Simulation summary

Q: What does HSE06 give for a substitutional cobalt impurity at the hafnium site in monoclinic HfO₂ (net magnetization 4 μB (q = +1), 5 μB (q = 0), metastable geometry for q = +1) (remark: the same atoms are lower as another defect; may be a broken-symmetry spin state; the host also self-traps holes; such energies were too low in their lab check)?
A: The vertical valence-band-to-defect transition energy, initial charge +1 is 1.52 eV.